(benzene)(1,3-cyclohexadiene)ruthenium adsorbed on a-Al<sub>2</sub>O<sub>3</sub> (7.2 OH/nm²) (1.11 nm² cell) was studied in transition-state theory on rev-vdW-DF2//r²SCAN+rVV10 (remark: not checked against measurements; includes a surface proton's move; one patch of a glass that a learned potential made; the slab has a lower form), where its Arrhenius desorption activation energy of the intact molecule at 250 °C equals 0.69 eV, its log10 of the rate coefficient for molecular desorption in s⁻¹ at 150 °C equals 9.3, its log10 of the rate coefficient for molecular desorption in s⁻¹ at 250 °C equals 10.9, its log10 of the rate coefficient for molecular desorption in s⁻¹ at 350 °C equals 11.9 and its log10 of the rate coefficient for molecular desorption in s⁻¹ at 450 °C equals 12.7. Within transition-state theory on r²SCAN+rVV10, tetrakis(ethylmethylamido)hafnium adsorbed on a full inhibitor layer of trimethoxy(propyl)silane (bound by Si(nPr)(OMe)3 → SiC6H15O3* + ½ H2; 1.9 per nm²), less one molecule per cell, on bare ruthenium(0001) (1.57 nm² cell) (remark: not checked against measurements; the inhibitors move aside, over an unknown barrier; with estimated vibrations) is found to have an Arrhenius desorption activation energy of the intact molecule at 250 °C of 2.42 eV, a log10 of the desorption prefactor of the molecularly adsorbed species in s⁻¹ at 250 °C of 23.8, a log10 of the rate coefficient for molecular desorption in s⁻¹ at 150 °C of -5.0, a log10 of the rate coefficient for molecular desorption in s⁻¹ at 250 °C of 0.5 and a log10 of the rate coefficient for molecular desorption in s⁻¹ at 350 °C of 4.2. Within transition-state theory on r²SCAN+rVV10, RuO4 adsorbed on a full inhibitor layer of 2,2,6,6-tetramethyl-3,5-heptanedione (enol) (bound by Hthd → C11H19O2* + ½ H2; 1.3 per nm²), less one molecule per cell, on bare copper(111) (1.48 nm² cell) (remark: not checked against measurements; a better pose may have been missed; the inhibitors move aside, over an unknown barrier; with estimated vibrations) is found to have an Arrhenius desorption activation energy of the intact molecule at 250 °C of 3.92 eV, a log10 of the desorption prefactor of the molecularly adsorbed species in s⁻¹ at 250 °C of 17.0, a log10 of the rate coefficient for molecular desorption in s⁻¹ at 150 °C of -29.7, a log10 of the rate coefficient for molecular desorption in s⁻¹ at 250 °C of -20.7 and a log10 of the rate coefficient for molecular desorption in s⁻¹ at 350 °C of -14.7. Within transition-state theory on rev-vdW-DF2//r²SCAN+rVV10, tetrakis(dimethylamido)hafnium adsorbed on a full inhibitor layer of (dimethylamino)trimethylsilane (bound by SiMe3(NMe2) → SiC5H14N* + ½ H2; 1.8 per nm²), less one molecule per cell, on bare platinum(111) (1.67 nm² cell) (remark: not checked against measurements; with estimated vibrations) is found to have an Arrhenius desorption activation energy of the intact molecule at 250 °C of 2.65 eV, a log10 of the rate coefficient for molecular desorption in s⁻¹ at 150 °C of -8.6, a log10 of the rate coefficient for molecular desorption in s⁻¹ at 250 °C of -2.6 and a log10 of the rate coefficient for molecular desorption in s⁻¹ at 350 °C of 1.5. Ethanol adsorbed on OH/NH-covered β-Si<sub>3</sub>N<sub>4</sub>(0001), with 6.0 OH nm⁻² and 6.0 NH nm⁻² (1.50 nm² cell) was studied in transition-state theory on optB88-vdW//r²SCAN+rVV10 (remark: not checked against measurements; the slab has a lower form), where its Arrhenius desorption activation energy of the intact molecule at 250 °C equals 0.72 eV, its log10 of the rate coefficient for molecular desorption in s⁻¹ at 150 °C equals 8.1, its log10 of the rate coefficient for molecular desorption in s⁻¹ at 250 °C equals 9.7, its log10 of the rate coefficient for molecular desorption in s⁻¹ at 350 °C equals 10.9 and its log10 of the rate coefficient for molecular desorption in s⁻¹ at 450 °C equals 11.6. Within transition-state theory on HSE06-D3(BJ)//r²SCAN+rVV10, bis(ethylcyclopentadienyl)ruthenium adsorbed on a full inhibitor layer of acetylacetone (enol) (bound by Hacac + OH* → C5H7O2* + H2O; 2.0 per nm²) on a-TiO<sub>2</sub> (4.1 OH/nm²) (1.46 nm² cell) (remark: not checked against measurements; one patch of a glass that a learned potential made; with estimated vibrations) is found to have an Arrhenius desorption activation energy of the intact molecule at 250 °C of 1.17 eV, a log10 of the rate coefficient for molecular desorption in s⁻¹ at 150 °C of 4.3, a log10 of the rate coefficient for molecular desorption in s⁻¹ at 250 °C of 7.0 and a log10 of the rate coefficient for molecular desorption in s⁻¹ at 350 °C of 8.8. Within transition-state theory on ωB97M-V//r²SCAN+rVV10, H2 adsorbed on MoCl<sub>5</sub>-treated amorphous Ta<sub>2</sub>O<sub>5</sub> (4.7 OH/nm², bearing MoCl<sub>4</sub>* and Cl*, with one O transferred from the surface to Mo in the optimized geometry) (1.27 nm² cell) (remark: not checked against measurements; one patch of a glass that a learned potential made; the precursor's own reaction is doubtful; the reference surface relaxed to a lower form; the slab has a lower form) is found to have an Arrhenius desorption activation energy of the intact molecule at 250 °C of 0.02 eV, a log10 of the rate coefficient for molecular desorption in s⁻¹ at 150 °C of 12.3, a log10 of the rate coefficient for molecular desorption in s⁻¹ at 250 °C of 12.4, a log10 of the rate coefficient for molecular desorption in s⁻¹ at 350 °C of 12.4 and a log10 of the rate coefficient for molecular desorption in s⁻¹ at 450 °C of 12.4. Within transition-state theory on rev-vdW-DF2//r²SCAN+rVV10, bis(cyclopentadienyl)dihydridomolybdenum adsorbed on a full inhibitor layer of acetic acid (bound by AcOH → C2H3O2* + ½ H2; 5.6 per nm²), less one molecule per cell, on bare TiN(100) (1.78 nm² cell) (remark: not checked against measurements; with estimated vibrations) is found to have an Arrhenius desorption activation energy of the intact molecule at 250 °C of 0.88 eV, a log10 of the rate coefficient for molecular desorption in s⁻¹ at 150 °C of 6.5, a log10 of the rate coefficient for molecular desorption in s⁻¹ at 250 °C of 8.5 and a log10 of the rate coefficient for molecular desorption in s⁻¹ at 350 °C of 9.9. Within transition-state theory on optB88-vdW//r²SCAN+rVV10, tetrakis(dimethylamido)hafnium adsorbed on a-Si<sub>2</sub>N<sub>2</sub>O surface with 1.7 NH<sub>2</sub> nm⁻², 3.4 OH nm⁻² and 3.4 NH nm⁻² (1.18 nm² cell) (remark: not checked against measurements; crowded by its periodic images; one patch of a glass that a learned potential made; the adsorbed molecule has a nearly broken bond; the slab has a lower form) is found to have an Arrhenius desorption activation energy of the intact molecule at 250 °C of 1.31 eV, a log10 of the rate coefficient for molecular desorption in s⁻¹ at 150 °C of 8.8 and a log10 of the rate coefficient for molecular desorption in s⁻¹ at 250 °C of 11.8. Tetrakis(dimethylamido)hafnium adsorbed on a full inhibitor layer of trimethoxy(phenyl)silane (bound by SiPh(OMe)3 + H* → SiC8H11O2* + CH4O; 2.1 per nm²) on amorphous SiO2 with 4.1 OH per nm² (1.45 nm² cell) was studied in transition-state theory on ωB97M-V//r²SCAN+rVV10 (remark: not checked against measurements; one patch of a glass that a learned potential made; the slab has a lower form; with estimated vibrations), where its Arrhenius desorption activation energy of the intact molecule at 250 °C equals 0.82 eV, its log10 of the rate coefficient for molecular desorption in s⁻¹ at 150 °C equals 9.3, its log10 of the rate coefficient for molecular desorption in s⁻¹ at 250 °C equals 11.2 and its log10 of the rate coefficient for molecular desorption in s⁻¹ at 350 °C equals 12.4. Tetrakis(ethylmethylamido)hafnium adsorbed on model of the native oxide film on cobalt, wurtzite CoO(0001) with bridging OH at a surface density of 5.7 nm⁻² (1.40 nm² cell) was studied in transition-state theory on optB88-vdW//r²SCAN+rVV10 (remark: not checked against measurements; includes a rearrangement of the surface; this method nearly closes the oxide's gap), where its Arrhenius desorption activation energy of the intact molecule at 250 °C equals 2.15 eV, its log10 of the rate coefficient for molecular desorption in s⁻¹ at 150 °C equals -1.7, its log10 of the rate coefficient for molecular desorption in s⁻¹ at 250 °C equals 3.2, its log10 of the rate coefficient for molecular desorption in s⁻¹ at 350 °C equals 6.5 and its log10 of the rate coefficient for molecular desorption in s⁻¹ at 450 °C equals 8.9. Bis(diethylamino)silane adsorbed on a full inhibitor layer of butanethiol (bound by BuSH → C4H9* + S* + ½ H2; 2.7 per nm²), less one molecule per cell, on bare W(110) (1.48 nm² cell) was studied in transition-state theory on optB88-vdW//r²SCAN+rVV10 (remark: not checked against measurements; with estimated vibrations), where its Arrhenius desorption activation energy of the intact molecule at 250 °C equals 2.74 eV, its log10 of the rate coefficient for molecular desorption in s⁻¹ at 150 °C equals -12.2, its log10 of the rate coefficient for molecular desorption in s⁻¹ at 250 °C equals -5.9 and its log10 of the rate coefficient for molecular desorption in s⁻¹ at 350 °C equals -1.7. HfCl4 adsorbed on a full inhibitor layer of aniline (bound by aniline + OH* → C6H6N* + H2O; 4.3 per nm²), less one molecule per cell, on a-InGaZnO<sub>4</sub> (6.9 OH/nm²) (1.16 nm² cell) was studied in transition-state theory on r²SCAN+rVV10 (remark: not checked against measurements; one patch of a glass that a learned potential made; the slab has a lower form; with estimated vibrations), where its Arrhenius desorption activation energy of the intact molecule at 250 °C equals 1.26 eV, its log10 of the desorption prefactor of the molecularly adsorbed species in s⁻¹ at 250 °C equals 19.0, its log10 of the rate coefficient for molecular desorption in s⁻¹ at 150 °C equals 4.0, its log10 of the rate coefficient for molecular desorption in s⁻¹ at 250 °C equals 6.9 and its log10 of the rate coefficient for molecular desorption in s⁻¹ at 350 °C equals 8.8. Within transition-state theory on rev-vdW-DF2//r²SCAN+rVV10, CF3C2H4SH adsorbed on a-HfO<sub>2</sub> (6.7 OH/nm²) (1.19 nm² cell) (remark: not checked against measurements; one patch of a glass that a learned potential made) is found to have an Arrhenius desorption activation energy of the intact molecule at 250 °C of 0.81 eV, a log10 of the rate coefficient for molecular desorption in s⁻¹ at 150 °C of 9.1, a log10 of the rate coefficient for molecular desorption in s⁻¹ at 250 °C of 10.9, a log10 of the rate coefficient for molecular desorption in s⁻¹ at 350 °C of 12.1 and a log10 of the rate coefficient for molecular desorption in s⁻¹ at 450 °C of 13.0. MoCl5 adsorbed on a full inhibitor layer of butanethiol (bound by BuSH → C4H9S* + ½ H2; 5.9 per nm²), less one molecule per cell, on bare molybdenum(110) (1.54 nm² cell) was studied in transition-state theory on r²SCAN+rVV10 (remark: not checked against measurements; it binds more strongly between the inhibitors; the adsorbed precursor is ionized, so this holds only at about one per cell; with estimated vibrations), where its Arrhenius desorption activation energy of the intact molecule at 400 °C equals 2.08 eV, its log10 of the desorption prefactor of the molecularly adsorbed species in s⁻¹ at 400 °C equals 16.8, its log10 of the rate coefficient for molecular desorption in s⁻¹ at 250 °C equals -3.3, its log10 of the rate coefficient for molecular desorption in s⁻¹ at 400 °C equals 1.2 and its log10 of the rate coefficient for molecular desorption in s⁻¹ at 550 °C equals 4.1.